First-principles data

Ca2TiVO6 (No. 123), 4.5 GPa by PBEsol -> relative volume variation -2.183 %
CuZn2InSe4 (I-42m), at 1.5 GPa by PBE -> relative volume variation -2.538 %
ZrHfO4 (P-4m2), at 9 GPa by PBE -> relative volume variation -4.609 %
PbAl2ZrO6 (No. 121), 20 GPa by r2SCAN -> relative volume variation -7.875 %
ilmenite magnesium titanate, 9 GPa by PBEsol -> relative volume variation -4.643 %
ordered Si1.5Ge0.5C (No. 156), 0.5 GPa by rev-vdW-DF2 -> relative volume variation -0.744 %
Cu2HgSiSe4 (No. 82), 4 GPa by PBEsol -> relative volume variation -4.830 %
BeCdNCl (No. 156), 10 GPa by PBEsol -> relative volume variation -13.35 %